bare W(110) versus amorphous Si3N4 with 4.3 NH2 and 4.3 NH per nm², initial uptake of WCl5 after the inhibitor aniline (100 Pa; a layer with a one-molecule gap in each cell wherever it stays), p_precursor = 10 Pa | transition-state theory on rev-vdW-DF2//r²SCAN+rVV10 (no better than guessing on published processes) (remark: this method missed its lab check on sticking probabilities; first steps on ideal surfaces, not a film's selectivity; one patch of a glass that a learned potential made; the slab has a lower form; this approach missed its lab check on selectivity; uptake on W(110) may be too high) | log10 of the uptake rate on W(110) over that on Si3N4 (250 °C): 0.0 | log10 of the uptake rate on W(110) over that on Si3N4 (400 °C): 0.0 | log10 of the uptake rate on W(110) over that on Si3N4 (550 °C): 0.0